Calculated properties

HSE06+SOC predicts that valence-band holes in C₂H₆KN₄O₄P in Fdd2 (remark: The holes are so heavy that they may hop rather than move in bands, which the calculation assumes) has a maximum PF/τ at 300 K of 5.3 ×10¹⁰ W/(m K² s), a maximum PF/τ at 600 K of 4.3 ×10¹⁰ W/(m K² s) and a maximum PF/τ at 900 K of 4.1 ×10¹⁰ W/(m K² s).